Computed values

1. K14Co8O23 (No. 8): r2SCAN+U calculated energy band gap 0.2 eV
2. Na2MnSnTe4 (No. 5): r2SCAN+rVV10 calculated energy band gap 0.9 eV